Calculated properties

* MgSO₃·5H₂O (No. 1): HSE06 computed minimum vertical gap between the valence and conduction bands 6.77 eV
* chalcopyrite ZnGeSb₂ (No. 122): r2SCAN+D4 computed minimum vertical gap between the valence and conduction bands 0.22 eV